rev-vdW-DF2 predicts that the band of the symmetric Ga-C stretch of CH3 bonded to Ga (mixed with the motion of the slab's own bonds; 2 modes per cell) at the reacting site after the step O-H* + GaMe3 → O-GaMe2* + CH4 on (101) surface of α-cristobalite SiO₂ with 4.9 Q³ silanols/nm² (1.6 nm² supercell) (remark: the product may have lower forms) has a mean length of the stretching bonds of 1.956 Å.